At the transition-state theory on HSE06-D3(BJ)//r²SCAN+rVV10 level, MoCl5 adsorbed on a full inhibitor layer of ethanol (bound by EtOH + OH* → C2H5O* + H2O; 3.4 per nm²) on amorphous SiO2 with 4.1 OH per nm² (1.45 nm² cell) (remark: not checked against measurements; one patch of a glass that a learned potential made; the slab has a lower form; with estimated vibrations) shows an Arrhenius activation energy of molecular desorption at 400 °C of 0.67 eV, a log10 k_des (k_des in s⁻¹) for desorption of the intact molecule at 250 °C of 10.1, a log10 k_des (k_des in s⁻¹) for desorption of the intact molecule at 400 °C of 11.6 and a log10 k_des (k_des in s⁻¹) for desorption of the intact molecule at 550 °C of 12.4.
At the transition-state theory on rev-vdW-DF2//r²SCAN+rVV10 level, MoOCl4 adsorbed on a full inhibitor layer of aniline (bound by aniline → C6H6N* + ½ H2; 2.6 per nm²), less one molecule per cell, on bare molybdenum(110) (supercell area of 1.54 nm²) (remark: not checked against measurements; with estimated vibrations) shows an Arrhenius activation energy of molecular desorption at 400 °C of 5.42 eV, a log10 k_des (k_des in s⁻¹) for desorption of the intact molecule at 250 °C of -34.7, a log10 k_des (k_des in s⁻¹) for desorption of the intact molecule at 400 °C of -23.0 and a log10 k_des (k_des in s⁻¹) for desorption of the intact molecule at 550 °C of -15.6.
According to transition-state theory on optB88-vdW//r²SCAN+rVV10, dicarbonyl(cyclopentadienyl)(ethyl)ruthenium adsorbed on amorphous TiO2 with 4.1 OH per nm² (1.46 nm² cell) (remark: not checked against measurements; one patch of a glass that a learned potential made) has an Arrhenius activation energy of molecular desorption at 250 °C of 1.05 eV, a log10 k_des (k_des in s⁻¹) for desorption of the intact molecule at 150 °C of 5.5, a log10 k_des (k_des in s⁻¹) for desorption of the intact molecule at 250 °C of 7.9, a log10 k_des (k_des in s⁻¹) for desorption of the intact molecule at 350 °C of 9.5 and a log10 k_des (k_des in s⁻¹) for desorption of the intact molecule at 450 °C of 10.6.
According to transition-state theory on r²SCAN+rVV10, GeCl4 adsorbed on bare Ge(100), with buckled dimers (p(2×2)) (1.28 nm² cell) has an Arrhenius activation energy of molecular desorption at 250 °C of 0.36 eV, a log10 of the desorption prefactor of the molecularly adsorbed species in s⁻¹ at 250 °C of 15.7, a log10 k_des (k_des in s⁻¹) for desorption of the intact molecule at 150 °C of 11.5, a log10 k_des (k_des in s⁻¹) for desorption of the intact molecule at 250 °C of 12.3 and a log10 k_des (k_des in s⁻¹) for desorption of the intact molecule at 350 °C of 12.8.
At the transition-state theory on optB88-vdW//r²SCAN+rVV10 level, triisobutylaluminium adsorbed on bare W(110) (1.48 nm² cell) (remark: not checked against measurements) shows an Arrhenius activation energy of molecular desorption at 250 °C of 2.60 eV, a log10 k_des (k_des in s⁻¹) for desorption of the intact molecule at 150 °C of -9.8, a log10 k_des (k_des in s⁻¹) for desorption of the intact molecule at 250 °C of -3.8, a log10 k_des (k_des in s⁻¹) for desorption of the intact molecule at 350 °C of 0.2 and a log10 k_des (k_des in s⁻¹) for desorption of the intact molecule at 450 °C of 3.0.
According to transition-state theory on ωB97M-V//r²SCAN+rVV10, dichlorobis(cyclopentadienyl)hafnium adsorbed on AlN(0001) with three NH2 and one NH3 per four surface Al atoms (supercell area of 1.00 nm²) (remark: not checked against measurements; the polar slab has an unscreened field) has an Arrhenius activation energy of molecular desorption at 250 °C of 0.77 eV, a log10 k_des (k_des in s⁻¹) for desorption of the intact molecule at 150 °C of 8.4, a log10 k_des (k_des in s⁻¹) for desorption of the intact molecule at 250 °C of 10.1, a log10 k_des (k_des in s⁻¹) for desorption of the intact molecule at 350 °C of 11.3 and a log10 k_des (k_des in s⁻¹) for desorption of the intact molecule at 450 °C of 12.1.
At the transition-state theory on rev-vdW-DF2//r²SCAN+rVV10 level, MoO2Cl2 adsorbed on a full inhibitor layer of ethanol (bound by EtOH → C2H5O* + ½ H2; 6.7 per nm²), less one molecule per cell, on clean (100) surface of TiN (supercell area of 1.78 nm²) (remark: not checked against measurements; with estimated vibrations) shows an Arrhenius activation energy of molecular desorption at 400 °C of 3.30 eV, a log10 k_des (k_des in s⁻¹) for desorption of the intact molecule at 250 °C of -12.7, a log10 k_des (k_des in s⁻¹) for desorption of the intact molecule at 400 °C of -5.6 and a log10 k_des (k_des in s⁻¹) for desorption of the intact molecule at 550 °C of -1.1.
At the transition-state theory on r²SCAN+rVV10 level, (dimethylamino)trimethylsilane adsorbed on amorphous Si3N4 surface with 4.3 NH2 nm⁻² and 4.3 NH nm⁻² (supercell area of 1.16 nm²) (remark: not checked against measurements; one patch of a glass that a learned potential made; the slab has a lower form) shows an Arrhenius activation energy of molecular desorption at 250 °C of 0.60 eV, a log10 of the desorption prefactor of the molecularly adsorbed species in s⁻¹ at 250 °C of 17.7, a log10 k_des (k_des in s⁻¹) for desorption of the intact molecule at 150 °C of 10.6, a log10 k_des (k_des in s⁻¹) for desorption of the intact molecule at 250 °C of 12.0 and a log10 k_des (k_des in s⁻¹) for desorption of the intact molecule at 350 °C of 12.9.
According to transition-state theory on optB88-vdW//r²SCAN+rVV10, HfCl4 adsorbed on bare platinum(111) (supercell area of 1.07 nm²) (remark: not checked against measurements; its electronic state is in doubt) has an Arrhenius activation energy of molecular desorption at 250 °C of 1.41 eV, a log10 k_des (k_des in s⁻¹) for desorption of the intact molecule at 150 °C of 0.3, a log10 k_des (k_des in s⁻¹) for desorption of the intact molecule at 250 °C of 3.5, a log10 k_des (k_des in s⁻¹) for desorption of the intact molecule at 350 °C of 5.7 and a log10 k_des (k_des in s⁻¹) for desorption of the intact molecule at 450 °C of 7.2.
According to transition-state theory on ωB97M-V//r²SCAN+rVV10, (tert-butyl)phosphine adsorbed on a-Al2O3 with a surface OH coverage of 7.2 per nm² (supercell area of 1.11 nm²) (remark: not checked against measurements; one patch of a glass that a learned potential made; the slab has a lower form) has an Arrhenius activation energy of molecular desorption at 250 °C of 0.82 eV, a log10 k_des (k_des in s⁻¹) for desorption of the intact molecule at 150 °C of 7.3, a log10 k_des (k_des in s⁻¹) for desorption of the intact molecule at 250 °C of 9.2, a log10 k_des (k_des in s⁻¹) for desorption of the intact molecule at 350 °C of 10.5 and a log10 k_des (k_des in s⁻¹) for desorption of the intact molecule at 450 °C of 11.3.
According to transition-state theory on r²SCAN+rVV10, bis(ethylcyclopentadienyl)ruthenium adsorbed on a full inhibitor layer of 2,2,6,6-tetramethyl-3,5-heptanedione (enol) (bound by Hthd → C11H19O2* + ½ H2; 1.9 per nm²), less one molecule per cell, on bare ruthenium(0001) (supercell area of 1.57 nm²) (remark: not checked against measurements; the inhibitors move aside, over an unknown barrier; with estimated vibrations) has an Arrhenius activation energy of molecular desorption at 250 °C of 1.55 eV, a log10 of the desorption prefactor of the molecularly adsorbed species in s⁻¹ at 250 °C of 18.5, a log10 k_des (k_des in s⁻¹) for desorption of the intact molecule at 150 °C of 0.0, a log10 k_des (k_des in s⁻¹) for desorption of the intact molecule at 250 °C of 3.6 and a log10 k_des (k_des in s⁻¹) for desorption of the intact molecule at 350 °C of 6.0.
According to transition-state theory on ωB97M-V//r²SCAN+rVV10, MoO2Cl2 adsorbed on a full inhibitor layer of acetic acid (bound by AcOH + OH* → C2H3O2* + H2O; 3.9 per nm²) on a-Ta2O5 with a surface OH coverage of 4.7 per nm² (supercell area of 1.27 nm²) (remark: not checked against measurements; one patch of a glass that a learned potential made; the slab has a lower form; with estimated vibrations) has an Arrhenius activation energy of molecular desorption at 400 °C of 1.40 eV, a log10 k_des (k_des in s⁻¹) for desorption of the intact molecule at 250 °C of 5.3, a log10 k_des (k_des in s⁻¹) for desorption of the intact molecule at 400 °C of 8.3 and a log10 k_des (k_des in s⁻¹) for desorption of the intact molecule at 550 °C of 10.2.
According to transition-state theory on optB88-vdW//r²SCAN+rVV10, (benzene)(1,3-cyclohexadiene)ruthenium adsorbed on a-MoO3 surface (4.1 OH nm⁻²) representing the native oxide of molybdenum (supercell area of 1.46 nm²) (remark: not checked against measurements; one patch of a glass that a learned potential made) has an Arrhenius activation energy of molecular desorption at 250 °C of 1.75 eV, a log10 k_des (k_des in s⁻¹) for desorption of the intact molecule at 150 °C of -2.5, a log10 k_des (k_des in s⁻¹) for desorption of the intact molecule at 250 °C of 1.5, a log10 k_des (k_des in s⁻¹) for desorption of the intact molecule at 350 °C of 4.2 and a log10 k_des (k_des in s⁻¹) for desorption of the intact molecule at 450 °C of 6.1.
According to transition-state theory on HSE06-D3(BJ)//r²SCAN+rVV10, (cyclopentadienyl)tris(dimethylamido)hafnium adsorbed on a full inhibitor layer of butanethiol (bound by BuSH + OH* → C4H9S* + H2O; 3.3 per nm²) on a-HfO2 with a surface OH coverage of 6.7 per nm² (supercell area of 1.19 nm²) (remark: not checked against measurements; one patch of a glass that a learned potential made; with estimated vibrations) has an Arrhenius activation energy of molecular desorption at 250 °C of 0.77 eV, a log10 k_des (k_des in s⁻¹) for desorption of the intact molecule at 150 °C of 9.9, a log10 k_des (k_des in s⁻¹) for desorption of the intact molecule at 250 °C of 11.7 and a log10 k_des (k_des in s⁻¹) for desorption of the intact molecule at 350 °C of 12.9.
At the transition-state theory on optB88-vdW//r²SCAN+rVV10 level, HfCl4 adsorbed on bare copper(110) (supercell area of 1.08 nm²) (remark: not checked against measurements) shows an Arrhenius activation energy of molecular desorption at 250 °C of 1.64 eV, a log10 k_des (k_des in s⁻¹) for desorption of the intact molecule at 150 °C of -2.2, a log10 k_des (k_des in s⁻¹) for desorption of the intact molecule at 250 °C of 1.6, a log10 k_des (k_des in s⁻¹) for desorption of the intact molecule at 350 °C of 4.1 and a log10 k_des (k_des in s⁻¹) for desorption of the intact molecule at 450 °C of 5.9.
At the transition-state theory on ωB97M-V//r²SCAN+rVV10 level, HfI4 adsorbed on hydroxylated m-ZrO2(-111) with 4.5 × 10¹⁴ bridging OH/cm² (supercell area of 1.33 nm²) (remark: not checked against measurements; includes a rearrangement of the surface) shows an Arrhenius activation energy of molecular desorption at 250 °C of 3.56 eV, a log10 k_des (k_des in s⁻¹) for desorption of the intact molecule at 150 °C of -24.6, a log10 k_des (k_des in s⁻¹) for desorption of the intact molecule at 250 °C of -16.5, a log10 k_des (k_des in s⁻¹) for desorption of the intact molecule at 350 °C of -11.0 and a log10 k_des (k_des in s⁻¹) for desorption of the intact molecule at 450 °C of -7.0.